high quartz (silicon dioxide), applied [1-100]–[11-20] shear of +0.75% / DFT-PBEsol / mean electron mass 0.53 m_e; vs experimental value: SiO2 (amorphous): electron mass 0.5 m_e (film, tunnelling effective mass, thermally grown thin oxide, Fowler-Nordheim tunnelling)
Mg3CuO4 [Pm-3m], at the lattice parameters of Mg3CdO4 / DFT (r2SCAN) / density of states within about 0.2 eV of the Fermi level 0.196 states/eV per atom / spin polarisation near the Fermi level -1.27 % / shear modulus (Hill average) 65.68 GPa / Young's modulus (Hill average) 160.1 GPa / elastic constant C11 132.4 GPa / elastic constant C12 76.04 GPa
WMoCu3Al3 [Pmm2], [100] axis strained uniaxially by +1.6% / DFT-PBE / longest distance from Al to its first shell of neighbours 2.864 Å / mean transverse strain -0.639 %
Pb2VO2F5 [P-1] / DFT (r2SCAN) / largest spin moment on one atom 0.000 μB